Calculated properties

polar orthorhombic (Pca21) HfO2 with Ca on 3.12% of the cation sites, compensating vacancies on 1.56% of the O sites and uncompensated vacancies on 1.56% of the O sites, stress-free, one quasi-random Hf31CaO62 cell, single domain, axis 1 the long one and 3 along the polarization as counted from fluorite / HSE06 (remark: not checked against measurements) / stiffness coefficient C44: 92 GPa / stiffness coefficient C55: 82 GPa / stiffness coefficient C66: 121 GPa